Calculated properties

Task: estimate the r2SCAN result for a Ga atom (bonded to 5 O; 3.78 Å from the defect) at interstitial H (charge -1; as H on metal; nearest metals In at 1.9 Å, In at 2.3 Å, Ga at 3.2 Å, In at 3.2 Å and In at 3.3 Å) in amorphous InGaZnO4 of low density (5.53 g/cm³) (remark: not checked against measurements; a learned potential made the glass; usually not the lowest form at this charge; without the cell's charged background, about 0.2 eV higher per unit of positive charge; with the core hole its sign may differ).
Answer: initial-state Ga 1s binding-energy shift (relative to its element's mean in the defect-free film) -0.43 eV and initial-state Ga 1s binding-energy shift (relative to the same atom without the defect) 0.04 eV